{"compound": "Nb6Mo5Pt", "space_group": "C2/m", "system": "neutral Nb-on-Mo antisite (site 3 of 3), 24-atom cell", "method": "DFT-HSE06", "DOS near EF (about ±0.4 eV) [states/eV per atom]": 0.463}
{"compound": "HfFeGe(100) surface", "space_group": "I4/mmm", "system": "slab thickness = 5.6 Å", "method": "mBEEF", "remark": "doubtful", "work function Φ [eV]": 4.41}
{"compound": "VNi", "system": "slab cut parallel to the (110) plane, thickness ≈ 9 Å, indexed as {100} in the underlying cubic cell", "method": "TASK", "DOS near EF (about ±0.2 eV) [states/eV per atom]": 1.133}
{"compound": "Mg3Tb", "space_group": "Fm-3m", "method": "PBEsol+SOC", "highest spin moment of any atom [μ_B]": 5.602, "magnitude of the largest atomic orbital magnetic moment [μ_B]": 1.955}